Computed values

Sr4Zn8SnGeSi6 (I-42m, #121) by r²SCAN -> density 5.152 g/cm3, mean distance to the closest neighbouring atom 2.663 angstrom, length of lattice vector a 6.129 angstrom, length of lattice vector c 21.16 angstrom, average bond length from Ge to its 4 closest atoms 2.564 angstrom, average bond length from Sn to its 4 closest atoms 2.698 angstrom
B10N8AsP (C222, #21) by HSE06 -> density 3.889 g/cm3, mean distance to the closest neighbouring atom 1.629 angstrom, length of lattice vector a 3.809 angstrom, lattice constant b 19.19 angstrom, length of lattice vector c 3.809 angstrom, average bond length from P to its 4 closest atoms 1.860 angstrom
BaPbTiNbO6 (I4/mmm) by r²SCAN -> density 7.381 g/cm3, mean distance to the closest neighbouring atom 2.160 angstrom, length of lattice vector a 5.697 angstrom, length of lattice vector c 16.12 angstrom, average bond length from Pb to its 12 closest atoms 2.856 angstrom, average bond length from Ba to its 12 closest atoms 2.847 angstrom
Ta3MoW4B4 (Amm2, #38) by r²SCAN -> density 15.39 g/cm3, mean distance to the closest neighbouring atom 2.310 angstrom, length of lattice vector a 4.837 angstrom, lattice constant b 7.960 angstrom, length of lattice vector c 7.941 angstrom, average bond length from Ta to its 15 closest atoms 2.819 angstrom